Calculated properties

- Ba4Sr2N3H3 [C2/m]: HSE06 avg. distance from Ba to its 6 NNs 2.842 Å, avg. distance from Sr to its 6 NNs 2.741 Å
- barium calcium arsenide Ba5CaAs6 [Amm2]: r2SCAN avg. distance from Ba to its 6 NNs 3.356 Å
- BaSrZr2As4O16 [C2/m]: HSE06 avg. distance from Ba to its 6 NNs 2.770 Å, avg. distance from Sr to its 6 NNs 2.686 Å
- BaSr5S2Te2Se2 [Pm]: r2SCAN avg. distance from Ba to its 6 NNs 3.257 Å, avg. distance from Sr to its 6 NNs 3.202 Å